Crystal; Space group; System; Theory; Remark; Maximum power factor per unit relaxation time (PF/τ) at room temperature [×10¹⁰ W/(m K² s)]; Maximum power factor per unit relaxation time (PF/τ) at 600 K [×10¹⁰ W/(m K² s)]; Maximum power factor per unit relaxation time (PF/τ) at 900 K [×10¹⁰ W/(m K² s)]
AlInCu2Te4; I-4; conduction electrons; r2SCAN with spin–orbit coupling; The undoped crystal's own electrons and holes change the coefficient by 10 μV/K or more up to 10¹⁸ per cm³ at 900 K, and the second set's often at heavier doping and lower temperature too. Those values hang on the gap, and on giving electrons and holes the same relaxation time. r2SCAN usually makes a gap too narrow. HSE06 gives these bands a gap of 1.34 eV; 6.4; 21; 36